DFT results

Within r²SCAN+rVV10, Zr2In2Si3Te (space group Pmmm) is found to have a density ρ of 6.18 g/cm^3, a ΔE vs. competing phases of 37 meV per atom, an E_coh of 4.86 eV per atom and a N(EF) of 0.32 per eV per atom.